Simulation summary

Within optB88-vdW//r2SCAN+rVV10, the reaction [C5H7O2]* + Hf(OiPr)4 → OiPr* + [C5H7O2]Hf(OiPr)3 (Hf(OiPr)4 = tetraisopropoxohafnium) at a full inhibitor layer of acetylacetone (enol) (bound by Hacac + NH2* → C5H7O2* + NH3; 3.4 per nm²), less one molecule per cell, on amorphous Si<sub>3</sub>N<sub>4</sub> film surface with NH<sub>2</sub> and NH site densities of 4.3 and 4.3 nm⁻², respectively (1.16 nm² of surface per supercell) (remark: not checked against measurements; its edge-sharing tetrahedra may be unusually reactive; one patch of a glass that a learned potential made; the slab has a lower form) is found to have a transition-state energy referenced to the reactants at infinite separation of 1.30 eV, a reaction energy to the adsorbed products, relative to the separated reactants of -0.96 eV and a ΔE, separated reactants → separated products of -0.48 eV.
The reaction [C5H9O2]* + HfCl4 → Cl* + [C5H9O2]HfCl3 at a full inhibitor layer of pivalic acid (bound by tBuCOOH + OH* → C5H9O2* + H2O; 2.8 per nm²), less one molecule per cell, on amorphous SiO<sub>2</sub> with 4.1×10¹⁴ OH/cm² (1.45 nm² of surface per supercell) was studied in HSE06-D3(BJ)//r2SCAN+rVV10 (remark: not checked against measurements; one patch of a glass that a learned potential made; the slab has a lower form), where its transition-state energy referenced to the reactants at infinite separation equals 0.45 eV, its activation barrier from the adsorbed state equals 1.74 eV, its reaction energy to the adsorbed products, relative to the separated reactants equals -0.46 eV and its ΔE, separated reactants → separated products equals 0.18 eV.
Within r2SCAN+rVV10, the reaction Al-O + HF → Al-F + H-O of one molecule with one Al-O bond in amorphous phase of Al<sub>2</sub>O<sub>3</sub> (one bond chosen for a low-lying TS, d(Al–O) = 1.88 Å, ∠Al–O–Al = 94° and 131° from this bond, 5 O on the attacked Al, 3 Al on the leaving O) (remark: barely checked against measurements; a learned potential made the glass; probably about 0.2 eV too low, to judge by coupled cluster on molecules; the search is unsure in glasses with a metal) is found to have a TS energy (relative to the isolated molecule and bare glass) of -0.57 eV.
Within r2SCAN+rVV10, the reaction [C5H7O2]* + Hf(MeCp)2Me(OMe) → Me* + [C5H7O2]Hf(MeCp)2(OMe)* (Hf(MeCp)2Me(OMe) = methoxo(methyl)bis(methylcyclopentadienyl)hafnium) at a full inhibitor layer of acetylacetone (enol) (bound by Hacac + OH* → C5H7O2* + H2O; 3.3 per nm²), less one molecule per cell, on amorphous HfO<sub>2</sub> with 6.7×10¹⁴ OH/cm² (1.19 nm² of surface per supercell) (remark: not checked against measurements; one patch of a glass that a learned potential made) is found to have a transition-state energy referenced to the reactants at infinite separation of 1.54 eV and an activation barrier from the adsorbed state of 2.40 eV.
Within rev-vdW-DF2//r2SCAN+rVV10, the reaction [CH2O]* + Hf(MeCp)2Me(OMe) → Me* + [CH2O]Hf(MeCp)2(OMe)* (Hf(MeCp)2Me(OMe) = methoxo(methyl)bis(methylcyclopentadienyl)hafnium) at a full inhibitor layer of trimethoxy(propyl)silane (bound by Si(nPr)(OMe)3 → SiC5H13O2* + CH2O* + ½ H2; 2.0 per nm²) on clean (110) surface of tungsten (1.48 nm² of surface per supercell) (remark: not checked against measurements; from a constrained structure, not a true saddle) is found to have a transition-state energy referenced to the reactants at infinite separation of 1.08 eV and an activation barrier from the adsorbed state of 2.09 eV.
The reaction [C2H3O2]* + HfCp(NMe2)3 → NMe2* + [C2H3O2]Hf(C5H5)(NMe2)2* (HfCp(NMe2)3 = (cyclopentadienyl)tris(dimethylamido)hafnium) at a full inhibitor layer of acetic acid (bound by AcOH → C2H3O2* + ½ H2; 7.6 per nm²) on bare Ru(0001) (1.57 nm² cell) was studied in rev-vdW-DF2//r2SCAN+rVV10 (remark: not checked against measurements; from a constrained structure, not a true saddle), where its transition-state energy referenced to the reactants at infinite separation equals 5.57 eV and its activation barrier from the adsorbed state equals 6.06 eV.
Within r2SCAN+rVV10, the reaction [C4H10O3Si]H* + MoO2Cl2 → [C4H10O3Si]MoOCl2(OH)* at a full inhibitor layer of butyltrihydroxysilane (bound by Si(nBu)(OH)3 → SiC4H11O3* + ½ H2; 5.6 per nm²) on clean TiN(100) surface (1.78 nm² of surface per supercell) (remark: not checked against measurements; a higher saddle may lie on the way) is found to have a transition-state energy referenced to the reactants at infinite separation of 1.75 eV and an activation barrier from the adsorbed state of 2.15 eV.
Within optB88-vdW//r2SCAN+rVV10, the reaction [C2H3O2]* + MoCl5 → Cl* + [C2H3O2]MoCl4* at a full inhibitor layer of acetic acid (bound by AcOH + OH* → C2H3O2* + H2O; 5.7 per nm²) on wurtzite CoO(0001) with 5.7 bridging OH per nm² (a model of cobalt's native oxide) (1.40 nm² cell) (remark: not checked against measurements; from a constrained structure, not a true saddle; its electronic state is in doubt; this method nearly closes the oxide's gap) is found to have a transition-state energy referenced to the reactants at infinite separation of -0.15 eV.